Computed values

With DFT-PBEsol, we obtain for Ba2IrPtSe6 (Fm-3m) (at 4 GPa) an average DOS within approximately ±0.2 eV of the Fermi level of 1.012 states/eV per atom.

With vdW-DF-cx, we obtain for HfVSb (I4/mmm) (+1% biaxial strain in the (110) plane, other dimensions held) an average DOS within approximately ±0.2 eV of the Fermi level of 0.584 states/eV per atom.

With DFT-PBEsol, we obtain for Ru2Nb2C3 (C2/m) (-1% biaxial strain in the (010) plane) an average DOS within approximately ±0.2 eV of the Fermi level of 0.355 states/eV per atom, an energy relative to the unstrained structure of 3.134 meV atom⁻¹ and a half-trace of the in-plane stress tensor (compression negative) of -4.086 GPa.

Calculations on AuSi4As2 (C2/m) (on the lattice of AuSi4P2) with DFT (r2SCAN) yield an average DOS within approximately ±0.2 eV of the Fermi level of 0.241 states/eV per atom.

With hybrid DFT (HSE06), we obtain for TiGe (Cmmm) (on the lattice of TiSi) an average DOS within approximately ±0.2 eV of the Fermi level of 0.332 states/eV per atom.

Calculations on MoCo2PtSi5 (Cm) with BEEF-vdW yield an average DOS within approximately ±0.2 eV of the Fermi level of 0.168 states/eV per atom.

With DFT-PBEsol, we obtain for MnCo2Zn (Fm-3m) an average DOS within approximately ±0.2 eV of the Fermi level of 0.986 states/eV per atom, a mean carrier speed at the Fermi energy of 1.644 10⁵ m/s, a spin polarization P close to the Fermi level of 66.84 %, a Hill-averaged shear modulus GH of 72.74 GPa, a Young's modulus E in the Hill approximation of 196.1 GPa and an elastic constant C11 of 240.1 GPa.

Calculations on RhCu2Al4 (C2/m) with MS0 yield an average DOS within approximately ±0.2 eV of the Fermi level of 0.335 states/eV per atom.